bare (0001)-oriented cobalt surface, surface Co atom (bonded to 9 Co, and to Cl of the adsorbate; 0.1 Å above the adsorbate-free surface's top heavy atom; one of 5 alike) beside the adsorbed product of the step TiCl4 → TiCl3* + Cl*, areal coverage of 1.19 per square nanometer by r²SCAN ΔSCF on r²SCAN+rVV10 geometries (remark: its lab check passed, but had no case like this; its calibration, in a metal, may not carry over; the product may have lower forms; about the mean of a spin-split line) → Co 2p3/2 binding energy (referenced to the Fermi level, calibrated to one measured line) 778.27 eV
Ga-Zn-O in the amorphous phase (Ga:Zn at. ratio 1:1), O atom (bonded to 2 Ga and 1 Zn at 1.81 to 1.97 Å), quenched structure 3, no defects by r²SCAN with semicore states (remark: such values missed their lab check; a learned potential made the glass) → C_Q(¹⁷O) 5.44 MHz
amorphous SiO2 with 4.1 OH per nm², reaction O-H* + O-Fe(C5H5)* → (O)2Fe* + CpH (later ligand exchange; following O-H* + FeCp2 → O-Fe(C5H5)* + CpH; the grafted Fe is bonded to one O and one OH of the surface), 1.45 nm² cell by transition-state theory on RPBE//r²SCAN+rVV10 (remark: r2SCAN+rVV10 missed its lab check on barriers; a spin crossing wasn't calculated; a structure isn't fully relaxed; may be largely strain; one patch of a glass that a learned potential made; the path was followed in a higher electronic state) → log10 k (k in s⁻¹) at 100 °C -7.7, log10 k (k in s⁻¹) at 200 °C -3.5, log10 k (k in s⁻¹) at 300 °C -0.8, log10 k (k in s⁻¹) at 400 °C 1.1
H–Ge(100)(2×1) with one Ge–H bond per dimer atom, band of the symmetric C-H stretch of CH3 bonded to C (one mode per cell) at the reacting site after the step Ge-H* + Hf(NEtMe)4 → Ge-NEtMe* + HfH(NEtMe)3, lateral cell size 1.3 nm² by r²SCAN+rVV10 (remark: not checked against measurements; the product may have lower forms) → out-of-plane IR intensity per cell 4.4 km/mol
amorphous Al2O3 surface at a coverage of 7.2 F atoms per nm², surface O atom (bonded to 3 Al; 3.7 Å below the adsorbate-free surface's top heavy atom) beside intact adsorbed AlMe2(OiPr), areal coverage of 0.90 per square nanometer by r²SCAN+rVV10 (remark: one small patch, and a learned potential made the glass; the surface is metastable, as it has a lower form; a bond of the surface opens) → shortest O–Al bond length 1.78 Å, largest bonded O–Al distance 1.86 Å
amorphous In-Ga oxide (In:Ga = 2:1), In atom (bonded to 5 O; 3.01 Å from the defect) at an O vacancy (charge 0; the missing O was bonded to 2 In and 1 Ga; nearest metals Ga at 1.7 Å, In at 1.9 Å, In at 2.4 Å, In at 3.0 Å and Ga at 3.1 Å) by r²SCAN (remark: not checked against measurements; a learned potential made the glass; with the core hole its sign may differ) → initial-state In 1s core-level binding energy shift relative to the In average in the defect-free film 0.31 eV, ΔEB(In 1s, initial state) with respect to the same site in the defect-free cell 0.26 eV
amorphous In-Ga-Zn oxide (In:Ga:Zn = 1:4:1), O atom (bonded to 1 In and 2 Ga; 2.53 Å from the defect) at an O vacancy holding one H (charge +1; as H on metal; the missing O was bonded to 3 Ga; nearest metals Ga at 1.7 Å, Ga at 1.9 Å, Ga at 2.4 Å, Ga at 3.6 Å and Ga at 3.8 Å) by HSE06 on r²SCAN geometries (remark: such values missed their lab check; a learned potential made the glass) → C_Q(¹⁷O) 5.62 MHz
CH3NC(CH2)NCH3 adsorbed on the Al/Cu-terminated (101) surface of θ-CuAl2 by optB88-vdW//rev-vdW-DF2 (remark: the same calculation in rev-vdW-DF2 missed its lab check) → formation energy taking CH4(g), NH3(g) and H2(g) as reference states 3.42 eV
clean Si(100)-p(2×2) surface with asymmetric dimers, surface Si atom (bonded to 3 Si, and to Ti of the adsorbate; 0.2 Å below the adsorbate-free surface's top heavy atom) beside the adsorbed product of the step Ti(NMe2)4 → Ti(NMe2)3* + NMe2*, areal coverage of 0.85 per square nanometer by r²SCAN+rVV10 (remark: the product may have lower forms) → shortest Si–Si bond length 2.37 Å, maximum Si–Si bond length 2.40 Å, silicon–titanium bond distance to the adsorbate 2.57 Å
amorphous Ga-Zn oxide (Ga:Zn = 2:1), O atom (bonded to 2 Ga and 1 Zn; 3.26 Å from the defect) at an O vacancy (charge 0; the missing O was bonded to 3 Ga; nearest metals Ga at 1.3 Å, Ga at 1.8 Å, Ga at 2.9 Å, Zn at 3.4 Å and Ga at 3.5 Å) by r²SCAN (remark: not checked against measurements; a learned potential made the glass; includes a lasting rearrangement of the glass; with the core hole its sign may differ) → initial-state O 1s core-level binding energy shift relative to the O average in the defect-free film 0.28 eV, ΔEB(O 1s, initial state) with respect to the same site in the defect-free cell 0.30 eV
zinc-blende ZnS in F-43m, vacancy of S next to interstitial H, charge +1, C2v symmetry, atom: the defect's H, with 2 Zn as neighbours by r²SCAN → on-site IFC along the stiffest principal axis (rest of the lattice fixed) 4.90 eV/Å², on-site IFC (intermediate axis, other atoms fixed) 2.31 eV/Å², minimum principal value of the onsite force-constant tensor Φii (all other atoms clamped) 1.43 eV/Å², harmonic zero-point energy difference (H minus D) 46 meV
N2 on Mo(110) with 8.9 preadsorbed Cl atoms per nm², simulation cell of 1.12 nm² in the surface plane by rev-vdW-DF2 → length of the N–N bond in the adsorbed state 1.10 Å
wurtzite Zn0.67Mg0.33O with S on 8.33% of the anion sites, stress-free, one quasi-random Zn32Mg16O44S4 cell, uniform polarization reversal through the layered hexagonal structure by r²SCAN+rVV10 (remark: not checked against measurements) → switching barrier Eb 95.1 meV per formula unit, energy of the polarization-reversed state with respect to the starting state, for a fixed dopant arrangement 7.1 meV per formula unit, Psp (half the switching charge along c) 80.1 μC/cm²
amorphous Ga-Zn oxide (Ga:Zn = 5:1), O atom (bonded to 2 Ga and 1 Zn; 3.68 Å from the defect) at an O vacancy holding one H (charge -1; as H on metal; the missing O was bonded to 2 Ga and 2 Zn; nearest metals Zn at 1.6 Å, Ga at 1.8 Å, Ga at 2.1 Å, Zn at 2.2 Å and Ga at 3.2 Å) by HSE06 on r²SCAN geometries (remark: such values missed their lab check; a learned potential made the glass; metals trap two of the electrons) → C_Q(¹⁷O) 5.53 MHz
titanium disilicide in No. 63, free-standing (110) slab, 1.14 nm thick,, 20 atomic layers, symmetric Si termination, as-cut d12 = 0.40 Å to the subsurface Si layer, T = 300 K, I ∥ [1-10] by PBEsol on rescaled r²SCAN geometries (remark: not checked against measurements) → G_ball/W (ΔEF = -0.2 eV) 2.95 G₀/nm, G_ball/W (ΔEF = -0.1 eV) 2.74 G₀/nm, G_ball/W (ΔEF = +0.1 eV) 3.97 G₀/nm, G_ball/W (ΔEF = +0.2 eV) 3.45 G₀/nm
hydroxylated monoclinic HfO2(001), with 7.6 bridging OH per nm², surface O atom (bonded to 2 Hf; 0.7 Å below the adsorbate-free surface's top heavy atom) beside the adsorbed product of the step O-H* + (O)2Hf(NEtMe)2* → (O)3Hf(NEtMe)* + HNEtMe (earlier: Hf(NEtMe)4 binds at O-H and loses NEtMe as HNEtMe, then the grafted group loses NEtMe as HNEtMe to another O-H), coverage 0.95 per nm² by r²SCAN ΔSCF on r²SCAN+rVV10 geometries (remark: its lab check passed, but had no case like this; the product may have lower forms) → O 1s BE (vs. E_vac of the adsorbate-free surface, one-point calibration to experiment) 534.64 eV, O 1s core-level shift with respect to the substrate line -0.67 eV, O 1s core-level shift excluding final-state screening, relative to the same line of the substrate -0.71 eV, final-state relaxation term in BE(O 1s) − BE(substrate O 1s) 0.04 eV
iridium in No. 225, atomic H adsorbate on the (111)-oriented surface, unreconstructed (332) vicinal face with 12.5 Å terraces, close-packed B ledges (triangular microfacets) decorated with one hydrogen atom per 8.1 Å, each attached to 2 Ir of the ledge's top edge by PBEsol (remark: converged only to about 0.04 eV) → change in work function (Φ − Φ_clean) 0.11 eV
vapor-phase conversion of SnH(CH3)3 and BH3 into SnH2(CH3)2 and BH2CH3 by exchange of ligands by transition-state theory with Eckart tunneling on r²SCAN-D4//ωB97X-D3(BJ) (remark: not checked against measurements) → log10 k_HPL at 100 °C (k in cm³/molecule/s) -15.5, log10 k_HPL at 200 °C (k in cm³/molecule/s) -15.0, log10 k_HPL at 300 °C (k in cm³/molecule/s) -14.6, log10 k_HPL at 400 °C (k in cm³/molecule/s) -14.3
a-La2O3, reaction La-O + NH3 → La-NH2 + H-O of one molecule with one La-O bond, one representative scissile bond (2.34 Å), attacked La centre bound to 7 O, leaving-group O bound to 4 La at 96°, 102° and 102° to the scissile bond by PBE0-D3(BJ) on r²SCAN+rVV10 geometries (remark: barely checked against measurements; a learned potential made the glass; other bonds change too; probably about 0.2 eV too low, to judge by coupled cluster on molecules; the search is unsure in glasses with a metal; the attacked bond doesn't fully break; a higher saddle may lie on the way) → energy of the activated complex relative to the free gas and the bare glass 1.17 eV
rock-salt AlN co-doped with 25 at.% Mg and 25 at.% Zr (cation basis), fully relaxed Al24Mg12Zr12N48 supercell, one special quasi-random structure by PBEsol (remark: the same calculation in r2SCAN+rVV10 missed its lab check) → energy relative to the wurtzite phase 51.5 meV per formula unit
gas-phase protolysis TaH3Cp2 + N2H4 → TaH2(NH2NH)Cp2 + H2 by transition-state theory with Eckart tunneling on ωB97M-V//ωB97X-D3(BJ) (remark: this method missed its lab check on rates; part of the path wasn't followed, so the barrier may be higher) → log10 k_HPL at 100 °C (k in cm³/molecule/s) -41.8, log10 k_HPL at 200 °C (k in cm³/molecule/s) -36.0, log10 k_HPL at 300 °C (k in cm³/molecule/s) -32.2, log10 k_HPL at 400 °C (k in cm³/molecule/s) -29.4
β-Si3N4(0001) functionalized with NH2 at 6.0/nm² and NH at 6.0/nm², band of the antisymmetric Si-N stretch of NH bonded to two Si (one mode per cell) at the reacting site after the step N-H* + SiH3(NiPr2) → N-SiH3* + HNiPr2, lateral cell size 1.5 nm² by PBEsol (remark: not checked against measurements; the product may have lower forms; rough, from few k-points) → per-cell infrared absorption intensity summed over x and y in the surface plane 28 km/mol
bare wurtzite-type ZnO(10-10), band of the symmetric Hf-O stretch of O bonded to Hf and three Zn (mixed with the Zn-O stretch of O bonded to Hf and three Zn; one mode per cell) at the reacting site after the step HfCl4 → HfCl3* + Cl*, lateral cell size 1.3 nm² by rev-vdW-DF2 (remark: not checked against measurements; the product may have lower forms) → out-of-plane IR intensity per cell 47 km/mol
TaB2 in P6/mmm, Sb on B's site by RPBE on r²SCAN geometries (remark: not checked against measurements) → solution energy of Sb relative to bulk Sb and bulk B 10.20 eV
gallium monoarsenide in No. 216, ordered alloy formed by replacing 1 out of every 8 As atoms with Te, neutral Ga8As7Te supercell, space group F-43m, uniaxial tension along [111], all other stress components relaxed by r²SCAN → transverse strain ε⊥ orthogonal to [1-10] and the load under an applied tensile strain of 15% -2.2 %, transverse strain ε⊥ orthogonal to [1-10] and the load under an applied tensile strain of 16.2% -2.3 %, transverse strain ε⊥ orthogonal to [1-10] and the load under an applied tensile strain of 17.5% -2.2 %
copper in No. 225, ordered alloy formed by replacing 1 out of every 16 Cu atoms with Al, neutral Cu15Al cell of space group Im-3m, uniaxial tension along [110], other stress components relaxed by r²SCAN → energy relative to the unstrained structure at 1% tensile strain 0.5 meV atom⁻¹, energy relative to the unstrained structure at 2.5% tensile strain 2.9 meV atom⁻¹, energy relative to the unstrained structure at 5% tensile strain 9.9 meV atom⁻¹, energy relative to the unstrained structure at 6.2% tensile strain 14.1 meV atom⁻¹, energy relative to the unstrained structure at 6.9% tensile strain 16.4 meV atom⁻¹, energy relative to the unstrained structure at 7.5% tensile strain 18.3 meV atom⁻¹
bare GaN(10-10), O atom (bonded to C) of intact adsorbed CO, coverage 1.01 per nm² by PBEsol ΔSCF on r²SCAN+rVV10 geometries (remark: not checked against measurements) → O 1s binding energy shift relative to O bonded to C in gas-phase CO -6.65 eV
the aqueous cleavage of the Ge-O bond of Ge(OH)F2-OSiH3 (a cluster model of SiGe's oxide) by HCl, 3 further explicit waters, etchant at 1 mol/L, its parts already together, associative path by r²SCAN-D4/SMD//B3LYP-D4 (remark: this method missed its lab check; the change with temperature is unreliable; another path, with a much lower barrier, may be taken instead) → log₁₀(k_TST/s⁻¹) per bond (80 °C, [preassociated etchant] = 1 M) 7.8
splitting in aqueous solution, by the F⁻ anion with the NH4⁺ cation, of the Si–N bond in the SiH(OH)2-NHSiH3 cluster used to model silicon nitride, microsolvated by 3 additional H2O, c(preassociated etchant) = 1 mol/L, associative path by r²SCAN-D4/SMD//B3LYP-D4 (remark: this method missed its lab check) → reactant-complex free energy at 25 °C, referenced to the free reactants 9.3 kJ mol⁻¹, ΔG‡(TS1) vs. separated reactants (Si–F formation, 25 °C) 34.4 kJ mol⁻¹, ΔG(INT1, adduct) at 25 °C relative to separated reactants 24.4 kJ mol⁻¹, Gibbs free energy of the second transition state (H transfer) relative to the separated reactants at 25 °C 42.2 kJ mol⁻¹, Gibbs energy ΔG of the 2nd intermediate (addition complex) relative to the infinitely separated reactants at 25 °C 11.4 kJ mol⁻¹, Gibbs free energy change from the isolated reactants to the third transition state (coupled Si-N cleavage and H transfer) at 25 °C 7.6 kJ mol⁻¹
free-standing Hf0.5Zr0.5O2 slab (parent phase: polar orthorhombic Pca21, orientation: (101), cation layers: 16), polar c axis, layer-by-layer Hf/Zr ordering, no adsorbates by r²SCAN+rVV10 (remark: not checked against measurements; it may have no barrier to the lower form; only metastable) → vacuum level step across the film (positive-polarization side minus negative-polarization side) -4.01 eV
gas-phase ligand exchange Sc(Me-amd)Cp2 + Si2H6 → ScHCp2 + CH3NC(CH3)N(CH3)SiH2SiH3, Me-amd: N,N'-dimethylacetamidinate by PW6B95-D3(BJ)//ωB97X-D3(BJ) (remark: not checked against measurements) → TS enthalpy at 298 K relative to separated reactants (singlet pathway, step 2 of 2) 49.6 kJ mol⁻¹
short-circuited TiN(111)/Hf0.5Zr0.5O2(001)/TiN(111) capacitor with a polar Pca2_1 film and Ti-terminated electrodes, 8 cation planes thick, ordered alloy, rock-salt TiN strained to fit the film, single domain, polarization counted from cubic fluorite, with Sn in place of all the outermost cations at its top interface by LDA on r²SCAN+rVV10 geometries (remark: not checked against measurements; an interface reacted) → difference in electron barrier height averaged over both contacts (upward minus downward polarisation) -0.22 eV, [E(P↑) − E(P↓)]/A -0.95 J/m^2